Simulation summary

When an In atom (bonded to 5 O; 2.69 Å from the defect) at interstitial H (charge +1; as a hydroxyl; nearest metals Ga at 2.5 Å, In at 2.6 Å, In at 2.7 Å, Ga at 2.9 Å and Zn at 3.0 Å) in non-crystalline In–Ga–Zn oxide with [In]:[Ga]:[Zn] = 1:1:2 is calculated with LAK on r2SCAN geometries (remark: such values missed their lab check, which had only other elements; a learned potential made the glass), the ¹¹⁵In NMR quadrupolar coupling parameter C_Q is -243 MHz.

When an In atom (neighbours O at 1.99, 2.02, 2.15 and 2.18 Å; nearest metal Zn at 3.09 Å; 1.69 Å from the defect) at an O vacancy (charge +2; the missing O was bonded to 2 In and 1 Zn; nearest metals In at 1.7 Å, In at 2.4 Å, Zn at 2.8 Å, Ga at 3.1 Å and Zn at 3.5 Å) in non-crystalline In–Ga–Zn oxide with [In]:[Ga]:[Zn] = 2:1:2 is calculated with HSE06 on r2SCAN geometries (remark: such values missed their lab check, which had only other elements; a learned potential made the glass), the ¹¹⁵In NMR quadrupolar coupling parameter C_Q is -474 MHz and the asymmetry parameter η of the electric field gradient tensor is 0.49.

We ran HSE06 on r2SCAN geometries on an In atom (bonded to 7 O; to 6 O without the defect; 2.59 Å from the defect) at interstitial H (charge -1; as a hydroxyl; nearest metals In at 2.6 Å, In at 2.7 Å, In at 2.7 Å, In at 2.9 Å and In at 2.9 Å) in In2O3 (amorphous) (remark: such values missed their lab check, which had only other elements; a learned potential made the glass; metals trap two of the electrons, and in HSE06 such forms are almost never as stable as charge +1; includes a lasting rearrangement of the glass) and found that its ¹¹⁵In NMR quadrupolar coupling parameter C_Q is 193 MHz.

When an In atom (bonded to 6 O at 2.05 to 2.49 Å) in amorphous In-Ga oxide (In:Ga = 1:1) (defect-free, quenched sample 5) is calculated with LAK on r2SCAN geometries (remark: such values missed their lab check, which had only other elements; a learned potential made the glass; the sign means little, as η is near 1), the ¹¹⁵In NMR quadrupolar coupling parameter C_Q is 136 MHz.

When an In atom (bonded to 5 O at 2.07 to 2.22 Å) (the lower in coupling of 2 such) in amorphous In-Zn mixed oxide with a molar In-to-Zn ratio of 5:1 (undefected host, quenched structure no. 7) is calculated with r2SCAN with semicore states (remark: such values missed their lab check, which had only other elements; a learned potential made the glass), the ¹¹⁵In NMR quadrupolar coupling parameter C_Q is 322 MHz.

We ran HSE06 on r2SCAN geometries on an In atom (bonded to 5 O; to 6 O without the defect; 3.36 Å from the defect) at an O vacancy holding two H (charge 0; as two H on metals; the missing O was bonded to 2 In and 2 Ga; nearest metals Ga at 1.8 Å, In at 2.3 Å, Ga at 2.5 Å, In at 2.6 Å and Ga at 3.5 Å) in amorphous In-Ga mixed oxide with a molar In-to-Ga ratio of 3:1 (remark: such values missed their lab check, which had only other elements; a learned potential made the glass) and found that its ¹¹⁵In NMR quadrupolar coupling parameter C_Q is 291 MHz.

When an In atom (bonded to 6 O; 3.75 Å from the defect) at interstitial H (charge +1; as a hydroxyl; nearest metals Ga at 2.5 Å, Ga at 2.7 Å, Ga at 2.7 Å, In at 2.7 Å and Ga at 3.3 Å) in amorphous In-Ga oxide (In:Ga = 1:2) is calculated with HSE06 on r2SCAN geometries (remark: such values missed their lab check, which had only other elements; a learned potential made the glass; the sign means little, as η is near 1), the ¹¹⁵In NMR quadrupolar coupling parameter C_Q is -314 MHz.

We ran HSE06 on r2SCAN geometries on an In atom (bonded to 5 O; 3.99 Å from the defect) at an O vacancy (charge 0; the missing O was bonded to 2 In and 2 Zn; nearest metals In at 1.7 Å, Zn at 1.7 Å, In at 2.4 Å, Zn at 2.7 Å and Zn at 3.1 Å) in non-crystalline In–Ga–Zn oxide with [In]:[Ga]:[Zn] = 5:1:6 (remark: such values missed their lab check, which had only other elements; a learned potential made the glass) and found that its ¹¹⁵In NMR quadrupolar coupling parameter C_Q is 123 MHz.